Simulation summary

| Compound | Case | Functional | Remark | log10 of the rate constant of the forward reaction in s⁻¹ at 200 °C | log10 of the rate constant of the forward reaction in s⁻¹ at 300 °C | log10 of the rate constant of the forward reaction in s⁻¹ at 400 °C |
|---|---|---|---|---|---|---|
| dissociation of adsorbed RhH(CO)₄ to adsorbed RhH(CO)₃ and CO on the Rh(111) surface with NH preadsorbed at a coverage of 6.0 nm⁻² | lateral cell area: 1.01 nm² | harmonic transition-state theory on optB88-vdW//rev-vdW-DF2 | the same calculation in rev-vdW-DF2 missed its lab check on clean surfaces' barriers; a bond is so stretched that an adsorbate may be little more than its pieces; the layer rearranges into a higher form than its reference, and a lower one may exist; an adsorbed state may be short-lived; it may split as it lands; no saddle, as the path falls straight to the products; may be too fast, as any rise to the separated fragments isn't counted | 12.5 | 12.5 | 12.6 |